Q: What does MS-B86bl give for AgGeInS4 (I-4, no. 82)?
A: The E_f is -0.34 eV/atom.

Q: What does r2SCAN+rVV10 give for La2O6SnSr (R3, no. 146)?
A: The E_f is -3.07 eV/atom.

Q: What does r2SCAN+rVV10 give for SSe7Sn4 (Cm, no. 8)?
A: The E_f is -0.46 eV/atom.

Task: estimate the DFT (LDA) result for CaLaPdZn (F-43m, no. 216).
Answer: E_f -0.48 eV/atom

Q: What does hybrid DFT (HSE06) give for Mo3S5Te (P3m1, no. 156) (remark: doubtful: it includes the strain energy of another functional's geometry)?
A: The E_f is -0.50 eV/atom.

Task: estimate the DFT (r2SCAN) result for Al2GaN2P (P3m1, no. 156).
Answer: E_f -0.85 eV/atom

Q: What does vdW-DF-cx give for BeSe2Zn (Cm, no. 8) (remark: doubtful: it includes the strain energy of another functional's geometry)?
A: The E_f is -0.77 eV/atom.

Task: estimate the DFT (LDA) result for Cd4MgSe5 (R3m, no. 160).
Answer: E_f -0.66 eV/atom

Task: estimate the PET-OMat-S (machine-learned potential) result for Hg3Se2Te (P3m1).
Answer: E_f -0.17 eV/atom

Q: What does hybrid DFT (HSE06) give for Cd3MgO4 (Pmmm, no. 47)?
A: The E_f is -1.42 eV/atom.

Task: estimate the PET-OMat-S (machine-learned potential) result for Ge3Ru4SiSr2 (Amm2, no. 38).
Answer: E_f -0.52 eV/atom

Q: What does DFT (r2SCAN) give for C3NbTaTi2 (R3m, no. 160)?
A: The E_f is -0.82 eV/atom.

Q: What does PET-OMat-S (machine-learned potential) give for PbAl4Sb4S (R3m)?
A: The E_f is -0.19 eV/atom.

Q: What does PET-OMat-S (machine-learned potential) give for IrTi4Zn3 (P4/mmm, no. 123)?
A: The E_f is -0.37 eV/atom.

Task: estimate the r2SCAN+D3(BJ)-ATM result for Al2GaLuSe6 (R3m, no. 160) (remark: doubtful: it includes the strain energy of another functional's geometry).
Answer: E_f -1.15 eV/atom

Q: What does r2SCAN+SOC give for Cd2CuTi6 (Fmmm, no. 69)?
A: The E_f is -0.06 eV/atom.

Q: What does r2SCAN+rVV10 give for Ag4GePd4 (I4/mmm, no. 139)?
A: The E_f is -0.10 eV/atom.

Task: estimate the optB88-vdW result for WPt2SSe5 (P3m1).
Answer: E_f -0.32 eV/atom

Q: What does PET-OMat-S (machine-learned potential) give for Mo2IrNi (Pmm2)?
A: The E_f is -0.17 eV/atom.

Q: What does RPA@r2SCAN give for RbClF (I4/mmm)?
A: The E_f is -1.95 eV/atom.

Task: estimate the hybrid DFT (HSE06) result for HfS2Se2W (C2/m, no. 12) (remark: doubtful: it includes the strain energy of another functional's geometry).
Answer: E_f -0.91 eV/atom

Task: estimate the DFT-PBEsol result for Cu2Ir (C2/m, no. 12).
Answer: E_f 0.19 eV/atom

Q: What does WC give for BaMo2O8Sr (I-4m2, no. 119)?
A: The E_f is -2.60 eV/atom.

Task: estimate the DFT (r2SCAN) result for AgAlMg4 (I422, no. 97).
Answer: E_f -0.06 eV/atom

Task: estimate the MACE-MPA-0+D3(BJ) (machine-learned potential) result for Cd2SeTe3Zn2 (Amm2, no. 38).
Answer: E_f -0.41 eV/atom

Q: What does vdW-DF-C09 give for GeMgO6Sc2 (R3, no. 146) (remark: doubtful: it includes the strain energy of another functional's geometry)?
A: The E_f is -3.16 eV/atom.

Task: estimate the PET-OMat-S (machine-learned potential) result for HfTaZn2 (P4/mmm, no. 123).
Answer: E_f -0.06 eV/atom

Task: estimate the hybrid DFT (HSE06) result for K2Li4BiSb (Pmm2).
Answer: E_f -0.62 eV/atom

Task: estimate the DFT (r2SCAN) result for HfTaPd10 (C2/m).
Answer: E_f -0.53 eV/atom

Task: estimate the hybrid DFT (HSE06) result for AsMn2PSe8 (P-1, no. 2) (remark: doubtful: it includes the strain energy of another functional's geometry).
Answer: E_f -0.22 eV/atom

Q: What does N12 give for Al4PtRh3 (Pmmm, no. 47)?
A: The E_f is -1.03 eV/atom.

Task: estimate the MS2 result for Li3P2Y (P-3m1, no. 164).
Answer: E_f -1.12 eV/atom